Relaxed structures from a DFT study of these cases:
- a C vacancy with added 2 H near the interface of nitrided SiO2 on the polar faces of 4H-SiC
- a C vacancy near the interface of nitrided SiO2 on the polar faces of 4H-SiC

They can include metastable forms and reference structures, such as a clean host or a free molecule. Learned potentials proposed many of the starting structures, and made any amorphous part.

A periodic cell (C82H5N13O62Si122, charge +1, net moment 1 μB), relaxed in HSE06:
284
Lattice="11.0972 0 0 -0.4268 11.089 0 -0.4669 -0.38 26.8402" pbc="T T T"
C 7.999 0.706 0.554
C 2.04 2.066 0.727
C 3.298 7.296 0.699
C 0.215 7.949 0.69
C 10.14 2.944 0.816
C 6.348 6.522 0.76
N 5.019 1.384 0.942
C 1.226 5.064 0.882
N 8.386 8.79 0.903
N 5.418 9.571 0.884
N 10.555 10.974 0.915
N 7.108 3.616 0.989
N 4.206 4.291 0.992
N 9.259 5.829 1.029
N 2.462 10.254 0.959
Si 9.741 1.138 1.317
Si 5.038 7.859 1.291
Si 2.002 8.554 1.337
Si 10.057 9.291 1.304
Si 7.117 10.011 1.26
Si 1.588 0.328 1.366
Si 6.695 1.91 1.357
Si 3.771 2.595 1.371
Si 0.776 3.336 1.435
Si 8.787 4.141 1.445
Si 5.854 4.784 1.448
Si 2.958 5.522 1.435
Si 8.058 7.081 1.413
Si 4.152 10.764 1.37
Si -0.15 6.253 1.478
C 9.696 1.137 3.223
C 6.725 1.866 3.247
C 5.005 7.777 3.207
C 2.002 8.501 3.236
C 10.137 9.242 3.219
C 7.145 10.032 3.189
C 1.589 0.383 3.257
C 3.725 2.599 3.268
C 0.758 3.339 3.304
C 8.844 4.093 3.314
C 5.868 4.834 3.315
C 2.894 5.569 3.305
C -0.11 6.292 3.331
C 7.989 7.062 3.291
C 4.157 10.739 3.257
Si 8.852 10.49 3.847
Si 6.299 0.148 3.863
Si 3.299 0.878 3.883
Si 0.311 1.61 3.884
Si 8.422 2.358 3.892
Si 5.439 3.095 3.9
Si 2.465 3.835 3.916
Si 10.559 4.565 3.928
Si 7.568 5.334 3.928
Si 4.594 6.069 3.91
Si 1.601 6.789 3.908
Si 9.7 7.543 3.91
Si 6.709 8.303 3.862
Si 3.722 9.008 3.856
Si 0.732 9.742 3.87
C 6.311 0.149 5.755
C 3.306 0.882 5.777
C 0.312 1.613 5.779
C 8.432 2.355 5.788
C 5.445 3.098 5.793
C 2.459 3.84 5.804
C 10.562 4.572 5.811
C 7.568 5.329 5.811
C 4.59 6.069 5.801
C 1.596 6.791 5.8
C 9.698 7.541 5.802
C 6.704 8.288 5.775
C 3.724 9.009 5.765
C 0.738 9.74 5.772
C 8.853 10.482 5.758
Si 4.183 10.745 6.346
Si 1.594 0.379 6.369
Si 9.706 1.111 6.391
Si 6.727 1.867 6.402
Si 3.739 2.607 6.403
Si 0.749 3.338 6.408
Si 8.846 4.088 6.404
Si 5.862 4.829 6.42
Si 2.886 5.569 6.415
Si -0.119 6.306 6.408
Si 7.987 7.055 6.417
Si 5.003 7.79 6.411
Si 2.017 8.512 6.394
Si 10.129 9.261 6.41
Si 7.145 10.004 6.395
C 4.207 10.755 8.218
C 1.604 0.37 8.265
C 9.714 1.1 8.279
C 6.73 1.872 8.297
C 3.742 2.612 8.291
C 0.749 3.333 8.299
C 8.839 4.092 8.28
C 5.853 4.829 8.314
C 2.881 5.572 8.303
C -0.126 6.31 8.291
C 7.985 7.05 8.316
C 4.992 7.788 8.313
C 2.011 8.511 8.307
C 10.131 9.263 8.316
C 7.141 10.001 8.298
Si 2.51 10.249 8.75
Si -0.089 -0.11 8.937
Si 8.003 0.634 8.925
Si 5.023 1.385 8.903
Si 2.05 2.075 8.886
Si 10.101 2.837 8.863
Si 7.141 3.603 8.929
Si 4.148 4.338 8.946
Si 1.167 5.095 8.891
Si 9.269 5.806 8.93
Si 6.272 6.556 8.943
Si 0.292 8.019 8.949
Si 8.416 8.777 8.937
Si 5.43 9.509 8.918
Si 3.286 7.291 8.953
H 2.871 10.418 10.245
C 10.083 2.828 10.715
C 7.996 0.637 10.827
C 5.019 1.42 10.808
C 2.061 2.032 10.759
C 7.135 3.613 10.826
C 1.154 5.095 10.758
C 9.244 5.79 10.835
C 6.248 6.566 10.842
C 8.39 8.787 10.834
C 5.364 9.517 10.832
C -0.07 -0.114 10.856
C 4.134 4.347 10.86
C 3.238 7.314 10.873
C 0.21 7.968 10.864
Si 0.725 3.321 11.151
Si 9.713 1.143 11.444
Si 6.722 1.896 11.438
Si 8.855 4.059 11.439
Si 7.97 7.05 11.439
Si 3.708 2.615 11.469
Si 5.856 4.835 11.481
Si 2.823 5.541 11.505
Si -0.163 6.233 11.501
Si 4.957 7.776 11.501
Si 10.091 9.27 11.492
H 1.809 9.913 11.465
Si 7.101 10.014 11.453
Si 4.209 10.844 11.493
Si 1.845 8.347 11.602
Si 1.535 0.464 11.656
C 0.722 3.307 12.877
C 9.714 1.163 13.34
C 6.67 1.883 13.305
C 7.982 7.056 13.302
C 7.088 10.008 13.335
C 3.677 2.606 13.374
C 8.889 4.04 13.355
C 5.893 4.831 13.391
C 2.807 5.492 13.438
C 4.947 7.722 13.416
C 1.928 8.432 13.443
C 10.094 9.303 13.399
C 4.105 10.705 13.36
C -0.149 6.233 13.454
C 1.563 0.412 13.575
Si 0.326 1.845 13.937
Si 8.391 2.352 13.929
Si 2.197 3.726 13.892
Si -0.393 4.371 13.902
Si 7.652 5.327 13.927
Si 3.658 8.962 13.945
Si 6.246 0.163 13.954
Si 3.322 0.894 14.033
Si 5.413 3.129 13.997
Si 9.657 7.569 13.973
Si 6.682 8.261 13.971
Si 8.782 10.548 13.952
Si 4.539 5.954 14.062
Si 1.54 6.689 14.138
Si 0.686 9.717 14.122
C 0.715 3.31 15.195
H 6.695 8.264 15.45
O 7.95 5.446 15.534
O 3.639 0.977 15.643
O 8.382 2.183 15.563
O 3.457 8.938 15.563
O 8.531 10.732 15.579
N 6.29 0.417 15.687
O 4.54 5.673 15.696
N 9.493 7.764 15.681
N 5.37 3.11 15.752
N 0.717 9.403 15.849
N 1.614 6.764 15.897
Si 7.911 0.752 16.2
Si 5.056 1.477 16.304
H 0.698 3.288 16.282
Si 2.114 8.411 16.317
Si 8.975 6.307 16.445
Si 5.005 4.498 16.745
O 10.342 5.429 16.713
Si 10.456 8.756 16.728
Si 0.588 6.235 17.215
O 6.113 5.18 17.715
O 0.008 7.664 17.744
O 7.899 0.865 17.772
O 3.912 3.926 17.835
O 8.204 6.769 17.752
O 2.58 8.397 17.834
O 9.758 9.685 17.842
O 4.911 1.528 17.914
Si 6.864 6.349 18.541
O 1.142 5.638 18.632
O 5.947 7.672 18.707
O 0.269 0.652 18.824
Si 3.986 2.585 18.761
O 2.509 1.971 18.937
Si 10.003 10.475 19.23
Si 7.607 0.377 19.278
O 6.016 10.335 19.314
Si 2.455 8.844 19.369
O 2.052 10.407 19.357
Si 1.714 0.732 19.559
O 8.988 -0.251 19.78
Si 5.523 8.839 19.751
O 7.436 5.808 19.94
Si 0.672 6.366 20.05
O 3.934 8.777 19.995
O 7.397 1.724 20.136
O 10.135 6.203 20.133
O 1.418 7.827 20.097
O 4.596 2.79 20.229
O -0.385 9.828 20.572
O 8.914 3.877 20.849
Si 8.799 5.504 20.76
O 1.425 0.871 21.157
O 6.211 8.465 21.152
Si 7.902 2.702 21.335
O 1.187 5.654 21.411
Si 5.116 2.615 21.747
Si 0.21 10.697 21.833
O 6.533 3.387 21.883
O 5.434 1.081 22.175
O 8.569 6.103 22.231
O 7.624 10.41 22.162
O 8.623 1.834 22.498
Si 6.619 9.207 22.51
O 10.531 0.087 22.771
O 3.983 3.128 22.758
O 1.259 9.934 22.803
Si 8.971 0.335 23.001
Si 1.294 5.778 23.013
O 5.341 9.823 23.271
O 7.347 8.148 23.439
Si 7.734 6.598 23.499
O 2.345 6.915 23.459
Si 5.291 0.243 23.552
O 1.834 4.37 23.556
O 6.401 5.701 23.687
O -0.092 6.123 23.756
O 3.733 0.215 23.89
Si 3.189 3.667 24.044
Si 2.037 10.364 24.164
O 8.625 0.019 24.568
O 4.587 7.321 24.695
O 6.148 0.876 24.794
O 4.199 4.686 24.788
Si 5.294 5.867 24.838
O 8.641 6.535 24.815
Si 2.993 7.527 24.795
O 2.556 9.056 24.93
O 1.517 0.141 25.138
O 2.659 2.542 25.079
Si 10.128 6.054 25.11
O -0.039 2.174 25.229
O 8.286 2.369 25.366
Si 7.612 0.871 25.515
O 9.987 4.477 25.492
Si 1.437 1.662 25.688
Si 9.746 2.917 25.836
O 2.545 6.719 26.14
O -0.292 7.144 26.142
O 6.114 5.875 26.224
H 0.797 4.691 26.632

A periodic cell (C82H5N13O62Si122), relaxed in HSE06:
284
Lattice="11.0972 0 0 -0.4268 11.089 0 -0.4669 -0.38 26.8402" pbc="T T T"
C 7.992 0.707 0.55
C 2.033 2.068 0.723
C 3.291 7.298 0.698
C 0.208 7.952 0.689
C 10.132 2.945 0.812
C 6.341 6.526 0.761
N 5.012 1.385 0.935
C 1.218 5.067 0.875
N 8.379 8.79 0.9
N 5.411 9.571 0.88
N 10.546 10.975 0.909
N 7.1 3.618 0.983
N 4.2 4.293 0.985
N 9.251 5.83 1.024
N 2.454 10.255 0.952
Si 9.732 1.138 1.317
Si 5.031 7.861 1.296
Si 1.995 8.556 1.338
Si 10.049 9.293 1.306
Si 7.109 10.011 1.263
Si 1.58 0.329 1.365
Si 6.687 1.912 1.357
Si 3.766 2.598 1.37
Si 0.769 3.34 1.433
Si 8.778 4.143 1.446
Si 5.847 4.786 1.448
Si 2.951 5.523 1.434
Si 8.05 7.083 1.417
Si 4.145 10.765 1.37
Si -0.159 6.256 1.478
C 9.685 1.137 3.217
C 6.718 1.867 3.243
C 4.998 7.778 3.205
C 1.994 8.501 3.231
C 10.128 9.243 3.216
C 7.137 10.033 3.186
C 1.581 0.385 3.25
C 3.719 2.602 3.26
C 0.75 3.342 3.296
C 8.835 4.094 3.31
C 5.861 4.837 3.312
C 2.888 5.57 3.299
C -0.119 6.293 3.325
C 7.982 7.064 3.291
C 4.149 10.74 3.251
Si 6.292 0.15 3.865
Si 3.292 0.88 3.88
Si 0.3 1.614 3.878
Si 8.414 2.358 3.895
Si 5.433 3.096 3.901
Si 2.458 3.836 3.914
Si 10.551 4.567 3.927
Si 7.561 5.335 3.932
Si 4.587 6.07 3.913
Si 1.593 6.788 3.905
Si 9.692 7.545 3.914
Si 6.701 8.305 3.868
Si 3.713 9.01 3.858
Si 0.723 9.744 3.869
Si 8.842 10.491 3.852
C 6.303 0.151 5.751
C 3.298 0.886 5.763
C 0.297 1.619 5.762
C 8.423 2.354 5.788
C 5.441 3.1 5.789
C 2.452 3.839 5.796
C 10.552 4.573 5.803
C 7.561 5.331 5.811
C 4.582 6.07 5.8
C 1.586 6.785 5.788
C 9.69 7.543 5.8
C 6.695 8.289 5.777
C 3.713 9.01 5.76
C 0.728 9.742 5.764
C 8.841 10.482 5.761
Si 4.174 10.748 6.346
Si 1.58 0.39 6.354
Si 9.699 1.11 6.399
Si 6.719 1.866 6.411
Si 3.734 2.607 6.403
Si 0.739 3.34 6.404
Si 8.838 4.087 6.408
Si 5.855 4.831 6.425
Si 2.877 5.566 6.416
Si -0.128 6.305 6.41
Si 7.98 7.057 6.424
Si 4.992 7.793 6.42
Si 2.004 8.504 6.389
Si 10.122 9.263 6.417
Si 7.131 10.005 6.409
C 1.59 0.39 8.221
C 4.189 10.76 8.205
C 9.711 1.095 8.284
C 6.721 1.869 8.301
C 3.742 2.614 8.281
C 0.741 3.336 8.285
C 8.832 4.089 8.28
C 5.849 4.833 8.315
C 2.872 5.567 8.297
C -0.136 6.305 8.286
C 7.979 7.054 8.318
C 4.98 7.792 8.317
C 1.995 8.497 8.283
C 10.125 9.264 8.318
C 7.12 10.001 8.31
Si 2.474 10.249 8.702
Si -0.069 -0.109 8.948
Si 8 0.632 8.936
Si 5.009 1.379 8.92
Si 2.048 2.085 8.881
Si 10.1 2.834 8.865
Si 7.135 3.6 8.935
Si 4.145 4.337 8.948
Si 1.158 5.091 8.892
Si 9.261 5.804 8.933
Si 6.264 6.564 8.948
Si 8.407 8.785 8.947
Si 5.391 9.522 8.946
Si 3.272 7.286 8.956
Si 0.284 8.012 8.954
H 2.674 10.392 10.143
C 2.067 2.097 10.74
C 10.09 2.824 10.714
C 8.018 0.635 10.834
C 5.022 1.426 10.819
C 7.134 3.611 10.829
C 1.148 5.096 10.756
C 9.233 5.781 10.833
C 6.248 6.583 10.844
C 8.382 8.806 10.841
C 0.043 -0.12 10.863
C 4.147 4.353 10.858
C 3.239 7.262 10.87
C 0.194 7.937 10.866
C 5.267 9.558 10.859
Si 0.733 3.324 11.149
H 1.941 9.71 11.327
Si 9.774 1.121 11.441
Si 6.722 1.886 11.441
Si 8.855 4.049 11.436
Si 7.973 7.06 11.437
Si 3.719 2.63 11.46
Si 5.862 4.845 11.478
Si 2.827 5.524 11.499
Si -0.172 6.223 11.497
Si 4.935 7.79 11.498
Si 10.121 9.281 11.487
Si 7.055 10.027 11.458
Si 1.796 0.456 11.641
Si 1.852 8.284 11.603
Si 3.992 10.914 11.566
C 0.73 3.306 12.876
C 9.733 1.157 13.335
C 6.682 1.879 13.313
C 7.988 7.057 13.302
C 7.092 10.009 13.343
C 3.687 2.603 13.382
C 8.895 4.038 13.352
C 5.899 4.834 13.39
C 2.812 5.485 13.439
C 4.948 7.723 13.417
C 10.107 9.301 13.399
C 4.128 10.714 13.44
C -0.148 6.225 13.456
C 1.935 8.413 13.458
C 1.589 0.415 13.601
Si 0.351 1.83 13.925
Si 8.408 2.346 13.919
Si 2.204 3.721 13.892
Si -0.385 4.362 13.9
Si 7.659 5.325 13.92
Si 8.795 10.545 13.943
Si 6.252 0.16 13.974
Si 5.423 3.129 13.993
Si 9.666 7.569 13.966
Si 6.684 8.262 13.966
Si 3.664 8.966 13.96
Si 3.334 0.893 14.084
Si 4.542 5.957 14.054
Si 1.543 6.681 14.139
Si 0.703 9.722 14.114
C 0.72 3.304 15.193
H 6.698 8.256 15.446
O 7.951 5.443 15.533
O 8.413 2.187 15.559
O 3.468 8.909 15.582
O 8.55 10.731 15.578
N 6.318 0.431 15.712
O 3.653 1.013 15.698
O 4.546 5.681 15.695
N 9.502 7.757 15.68
N 5.395 3.123 15.756
N 1.611 6.746 15.907
N 0.725 9.394 15.853
Si 7.942 0.76 16.197
Si 5.089 1.494 16.32
H 0.703 3.284 16.28
Si 2.114 8.395 16.314
Si 8.978 6.303 16.438
Si 5.01 4.506 16.735
O 10.336 5.419 16.73
Si -0.632 8.749 16.724
Si 0.584 6.227 17.216
O 6.111 5.184 17.722
O 7.947 0.877 17.776
O 3.916 3.935 17.831
O 8.211 6.766 17.751
O 0.004 7.656 17.753
O 2.573 8.386 17.84
O 9.762 9.678 17.845
O 4.957 1.555 17.937
Si 6.87 6.353 18.532
O 1.139 5.634 18.641
O 5.959 7.681 18.7
O 0.286 0.648 18.818
Si 4.004 2.6 18.759
O 2.532 1.967 18.942
Si 10.013 10.474 19.223
Si 7.629 0.387 19.271
O 6.037 10.343 19.309
Si 2.463 8.841 19.367
O 2.065 10.406 19.37
Si 1.728 0.732 19.555
Si 5.536 8.848 19.739
O 9.006 -0.238 19.791
O 7.435 5.817 19.94
Si 0.673 6.372 20.048
O 3.947 8.783 19.989
O 7.405 1.729 20.137
O 10.134 6.217 20.142
O 1.43 7.827 20.11
O 4.598 2.822 20.235
O -0.376 9.827 20.568
Si 8.797 5.514 20.759
O 8.917 3.887 20.854
O 6.221 8.471 21.143
O 1.426 0.876 21.153
Si 7.909 2.707 21.335
O 1.181 5.654 21.412
Si 5.119 2.626 21.747
Si 0.213 10.699 21.826
O 6.541 3.388 21.892
O 5.43 1.087 22.167
O 8.563 6.111 22.231
O 7.622 10.418 22.166
O 8.634 1.84 22.497
Si 6.616 9.212 22.503
O 10.534 0.083 22.767
O 3.989 3.135 22.766
O 1.263 9.939 22.798
Si 8.976 0.339 23.001
Si 1.288 5.782 23.012
O 5.332 9.827 23.257
O 7.338 8.154 23.439
Si 5.289 0.248 23.542
Si 7.728 6.604 23.498
O 2.335 6.923 23.458
O 1.834 4.376 23.555
O 6.396 5.706 23.686
O -0.099 6.122 23.755
O 3.732 0.223 23.886
Si 3.187 3.673 24.047
Si 2.036 10.372 24.16
O 8.629 0.023 24.568
O 4.581 7.326 24.682
O 6.151 0.875 24.783
O 4.195 4.694 24.79
Si 5.289 5.875 24.838
O 8.636 6.542 24.812
Si 2.987 7.534 24.793
O 2.556 9.064 24.925
O 1.512 0.149 25.128
O 2.653 2.546 25.076
Si 10.121 6.056 25.11
O -0.045 2.179 25.225
O 8.281 2.369 25.36
Si 7.611 0.871 25.516
O 9.975 4.478 25.485
Si 1.43 1.666 25.688
Si 9.739 2.919 25.836
O 2.543 6.726 26.135
O -0.298 7.147 26.138
O 6.108 5.889 26.221
H 0.79 4.695 26.626

A periodic cell (C82H5N13O62Si122, charge -1, net moment 1 μB), relaxed in HSE06:
284
Lattice="11.0972 0 0 -0.4268 11.089 0 -0.4669 -0.38 26.8402" pbc="T T T"
C 7.986 0.706 0.547
C 2.029 2.067 0.718
C 3.287 7.297 0.696
C 0.202 7.951 0.684
C 10.127 2.945 0.807
C 6.334 6.524 0.759
N 5.006 1.383 0.932
C 1.213 5.067 0.868
N 8.371 8.791 0.898
N 5.405 9.57 0.878
N 2.449 10.254 0.947
N 10.541 10.975 0.904
N 7.093 3.614 0.981
N 4.194 4.29 0.98
N 9.244 5.83 1.016
Si 9.727 1.138 1.317
Si 5.025 7.859 1.3
Si 1.99 8.555 1.339
Si 10.043 9.293 1.307
Si 7.102 10.011 1.269
Si 1.576 0.329 1.367
Si 6.68 1.908 1.361
Si 3.761 2.595 1.373
Si 0.764 3.341 1.431
Si 8.772 4.142 1.445
Si 5.841 4.783 1.448
Si 2.946 5.521 1.433
Si 8.044 7.082 1.417
Si 4.139 10.763 1.374
Si -0.165 6.255 1.475
C 1.575 0.386 3.247
C 9.677 1.138 3.211
C 6.709 1.862 3.245
C 4.992 7.778 3.205
C 1.99 8.5 3.227
C 10.122 9.243 3.21
C 7.128 10.034 3.189
C 3.713 2.598 3.259
C 0.745 3.343 3.289
C 8.828 4.093 3.305
C 5.855 4.835 3.308
C 2.883 5.568 3.293
C -0.125 6.293 3.317
C 7.976 7.063 3.286
C 4.142 10.738 3.251
Si 6.277 0.146 3.883
Si 3.287 0.876 3.889
Si 0.292 1.615 3.876
Si 8.405 2.358 3.896
Si 5.426 3.095 3.905
Si 2.453 3.833 3.915
Si 10.545 4.567 3.926
Si 7.555 5.335 3.932
Si 4.581 6.069 3.914
Si 1.588 6.785 3.903
Si 9.687 7.544 3.913
Si 6.697 8.304 3.871
Si 3.709 9.01 3.866
Si 0.718 9.742 3.87
Si 8.836 10.492 3.853
C 0.286 1.622 5.75
C 6.278 0.144 5.774
C 3.29 0.88 5.77
C 8.409 2.356 5.782
C 5.432 3.099 5.787
C 2.446 3.835 5.79
C 10.545 4.575 5.797
C 7.556 5.331 5.806
C 4.578 6.069 5.795
C 1.583 6.781 5.778
C 9.687 7.544 5.793
C 6.692 8.289 5.773
C 3.71 9.007 5.763
C 0.724 9.74 5.756
C 8.834 10.484 5.754
Si 1.566 0.391 6.355
Si 9.688 1.115 6.396
Si 6.706 1.865 6.42
Si 3.727 2.603 6.41
Si 0.732 3.34 6.403
Si 8.832 4.089 6.409
Si 5.85 4.829 6.427
Si 2.873 5.562 6.414
Si -0.129 6.307 6.41
Si 7.978 7.058 6.425
Si 4.991 7.791 6.425
Si 2.004 8.5 6.391
Si 10.12 9.266 6.415
Si 7.126 10.005 6.415
Si 4.142 10.737 6.399
C 1.562 0.401 8.2
C 9.693 1.108 8.27
C 6.706 1.867 8.302
C 3.735 2.606 8.28
C 0.734 3.341 8.276
C 8.828 4.095 8.275
C 5.848 4.829 8.31
C 2.876 5.558 8.286
C -0.132 6.313 8.281
C 7.983 7.055 8.311
C 4.988 7.787 8.312
C 2.002 8.482 8.261
C 10.127 9.27 8.305
C 7.12 10.002 8.304
C 4.138 10.737 8.288
Si 2.391 10.237 8.785
Si -0.096 -0.093 8.944
Si 7.99 0.636 8.938
Si 4.996 1.372 8.947
Si 2.036 2.082 8.881
Si 10.096 2.841 8.863
Si 7.133 3.598 8.937
Si 1.162 5.094 8.888
Si 9.27 5.812 8.931
Si 6.272 6.558 8.947
Si 0.302 8.026 8.946
Si 8.416 8.786 8.946
Si 4.144 4.325 8.95
Si 3.283 7.273 8.956
Si 5.404 9.51 8.969
H 1.973 10.24 10.219
C 2.05 2.093 10.731
C 10.091 2.841 10.707
C 1.163 5.105 10.747
C -0.044 -0.079 10.844
C 8.006 0.644 10.828
C 5.024 1.402 10.829
C 7.152 3.613 10.826
C 9.276 5.809 10.828
C 6.28 6.562 10.837
C 8.43 8.8 10.835
C 4.16 4.316 10.854
C 3.288 7.201 10.855
C 0.29 8.014 10.854
C 5.382 9.521 10.858
Si 0.738 3.329 11.142
H 2.922 9.551 11.325
Si 9.749 1.141 11.43
Si 6.715 1.883 11.435
Si 8.874 4.072 11.429
Si 7.999 7.065 11.428
Si 7.103 10.015 11.448
Si 3.711 2.592 11.453
Si 5.871 4.832 11.469
Si 2.852 5.506 11.484
Si -0.116 6.276 11.484
Si 4.975 7.772 11.482
Si 10.156 9.309 11.471
Si 4.022 10.814 11.525
Si 1.755 0.393 11.585
Si 1.99 8.374 11.567
C 0.736 3.326 12.869
C 9.732 1.179 13.326
C 6.689 1.89 13.309
C 8.906 4.057 13.345
C 8.004 7.067 13.294
C 7.115 10.018 13.338
C 3.688 2.606 13.375
C 5.908 4.837 13.383
C 2.826 5.494 13.427
C -0.129 6.252 13.438
C 4.967 7.726 13.407
C 1.961 8.446 13.441
C 10.124 9.319 13.387
C 4.143 10.716 13.424
C 1.574 0.442 13.607
Si 0.357 1.847 13.914
Si 8.414 2.363 13.91
Si 2.21 3.732 13.883
Si -0.371 4.387 13.885
Si 7.667 5.337 13.908
Si 9.684 7.589 13.947
Si 3.686 8.981 13.949
Si 8.812 10.563 13.933
Si 6.26 0.165 13.953
Si 5.424 3.131 13.977
Si 4.553 5.966 14.04
Si 6.699 8.273 13.954
Si 3.332 0.89 14.05
Si 1.562 6.708 14.106
Si 0.723 9.75 14.091
C 0.723 3.338 15.183
H 6.715 8.261 15.435
O 7.952 5.459 15.527
O 8.413 2.207 15.554
O 3.498 8.903 15.578
O 8.568 10.751 15.573
N 6.328 0.435 15.7
O 3.66 1.006 15.675
N 5.395 3.123 15.746
O 4.558 5.688 15.687
N 9.517 7.77 15.668
N 0.744 9.404 15.842
N 1.621 6.757 15.888
Si 7.949 0.774 16.179
Si 5.089 1.49 16.296
H 0.705 3.326 16.271
Si 2.131 8.403 16.289
Si 8.984 6.321 16.421
Si 5.015 4.507 16.717
O 10.337 5.434 16.727
Si -0.611 8.759 16.705
Si 0.594 6.239 17.192
O 6.116 5.183 17.715
O 8.214 6.78 17.739
O 0.015 7.664 17.744
O 7.955 0.887 17.763
O 3.923 3.941 17.826
O 2.579 8.394 17.825
O 9.778 9.684 17.834
O 4.954 1.551 17.92
Si 6.874 6.356 18.512
O 1.143 5.643 18.625
Si 4.009 2.599 18.739
O 5.959 7.682 18.691
O 0.283 0.66 18.821
O 2.534 1.975 18.939
Si 7.633 0.39 19.25
Si 10.015 10.478 19.21
Si 2.465 8.847 19.347
O 6.039 10.347 19.297
O 2.063 10.412 19.366
Si 1.73 0.739 19.547
Si 5.535 8.852 19.723
O 9.006 -0.241 19.78
O 7.437 5.822 19.925
Si 0.675 6.381 20.026
O 3.948 8.792 19.978
O 7.409 1.726 20.129
O 10.136 6.223 20.133
O 1.434 7.835 20.1
O 4.602 2.815 20.222
O -0.377 9.833 20.562
Si 8.798 5.518 20.742
O 8.917 3.889 20.843
O 1.43 0.881 21.149
O 6.218 8.477 21.132
Si 7.91 2.708 21.322
O 1.179 5.665 21.398
Si 5.12 2.623 21.733
Si 0.213 10.705 21.816
O 6.541 3.387 21.882
O 5.432 1.086 22.16
O 8.559 6.108 22.219
O 7.624 10.419 22.161
O 8.635 1.843 22.488
Si 6.616 9.214 22.492
O 10.534 0.088 22.762
O 3.991 3.131 22.755
O 1.26 9.942 22.792
Si 8.976 0.343 22.996
Si 1.284 5.785 22.997
O 5.335 9.828 23.251
O 7.336 8.152 23.425
Si 5.29 0.248 23.536
O 1.835 4.377 23.532
Si 7.726 6.602 23.487
O 2.328 6.926 23.453
O 6.394 5.705 23.681
O -0.101 6.118 23.748
O 3.733 0.223 23.877
Si 3.185 3.672 24.033
Si 2.035 10.375 24.153
O 8.626 0.026 24.562
O 4.577 7.326 24.665
O 6.149 0.875 24.777
O 4.191 4.694 24.776
Si 5.285 5.876 24.831
O 8.636 6.543 24.8
Si 2.984 7.535 24.787
O 2.555 9.066 24.916
O 1.512 0.152 25.12
O 2.645 2.549 25.063
Si 10.119 6.055 25.105
O -0.049 2.18 25.22
O 8.277 2.369 25.355
Si 7.607 0.87 25.516
O 9.969 4.477 25.475
Si 1.427 1.668 25.686
Si 9.735 2.918 25.835
O 2.545 6.728 26.129
O -0.302 7.147 26.13
O 6.098 5.892 26.216
H 0.787 4.695 26.619
